Computed values

[r²SCAN] near-interface N vacancy complexed with 2 H atoms for SiO₂ on the polar faces of GaN, 1.3 Å deep in GaN, interface 1, Ga-face (0001) GaN/SiO₂ (remark: one site in one model; the defect moves or rebonds away from this site; includes a wider rearrangement of the stack; an unsure charge correction; its depth differs with its charge; not checked against measurements): passivation reaction energy relative to H₂ molecules, with the Fermi level at GaN midgap (negative if exothermic) = -0.17 eV